DFT results

- ordered In₀.₇₅Ga₀.₂₅P in I4̄2m: DFT (r2SCAN) ρ_calc 4.60 g/cc, signed distance to the hull of all other phases (positive above) 11 meV/atom, energy of cohesion 3.35 eV/atom
- ordered Mg₀.₇₅Zn₀.₂₅O in Pm3̄m, start: r²SCAN: GW (G₀W₀@r²SCAN) calculated E_gap 5.1 eV